DFT results

We ran vdW-DF2 on Sr2TiFeO6 in Fm-3m (+3% uniaxial strain along [110]) and found that its uniaxial stress σ (positive in tension) is 2.220 GPa.
When AlCu in R-3m, No. 166 ([0001] axis strained uniaxially by +1.5%) is calculated with PBE (remark: doubtful), the uniaxial stress σ (positive in tension) is 3.095 GPa.
We ran PBEsol on zinc blende CuBr ([111] axis strained uniaxially by -1%) (remark: doubtful) and found that its uniaxial stress σ (positive in tension) is -0.535 GPa.
We ran PBEsol on MgTiCo6C2 in P4/mmm, No. 123 ([100] axis strained uniaxially by -2%) and found that its uniaxial stress σ (positive in tension) is -8.454 GPa.
When Cs2PdF6 in Fm-3m, No. 225 ([111] axis strained uniaxially by +2%) is calculated with r2SCAN, the uniaxial stress σ (positive in tension) is 0.393 GPa.
When CuRu2P2I2 in F-43m, No. 216 ([111] axis strained uniaxially by +1%) is calculated with PBE (remark: doubtful), the uniaxial stress σ (positive in tension) is 0.890 GPa.
When Sn5Ge3Si4 in P3m1 (-4.5% uniaxial strain along [1-100], other dimensions held) is calculated with PBEsol, the uniaxial stress σ (positive in tension) is -4.863 GPa.
When Ba2ZrSnO6 in P4/mmm (-3% uniaxial strain along [001], other dimensions held) is calculated with PBEsol, the uniaxial stress σ (positive in tension) is -10.72 GPa.
When WMoO6 in P2_1, No. 4 ([100] axis strained uniaxially by +2.25%) is calculated with r2SCAN, the uniaxial stress σ (positive in tension) is 1.870 GPa.
When Sn2CSi5 in Cmm2, No. 35 (under uniaxial strain of -3% in the [100] direction, other dimensions fixed) is calculated with PBEsol, the uniaxial stress σ (positive in tension) is -3.939 GPa.
When AsTe in Fm-3m, No. 225 ([111] axis strained uniaxially by +2.4%) is calculated with PBE+D3, the uniaxial stress σ (positive in tension) is 1.124 GPa.
When GeSi5N8 in Pm, No. 6 ([010] axis strained uniaxially by +2%) is calculated with PBE, the uniaxial stress σ (positive in tension) is 8.790 GPa.
We ran PBEsol on wurtzite ZnTe ([0001] axis strained uniaxially by -2%) (remark: doubtful) and found that its uniaxial stress σ (positive in tension) is -1.897 GPa.
We ran PBEsol on Ca2Cd6SiGe in P4mm (-0.8% uniaxial strain along [001]) and found that its uniaxial stress σ (positive in tension) is -0.555 GPa.
We ran RPBE+D3 on inverse perovskite Ca3SnO ([001] axis strained uniaxially by +2.25%) and found that its uniaxial stress σ (positive in tension) is 1.815 GPa.
We ran SevenNet-l3i5 (machine-learned potential) on AuAgSn3 in C2 (+4.5% uniaxial strain along [100]) and found that its uniaxial stress σ (positive in tension) is 0.886 GPa.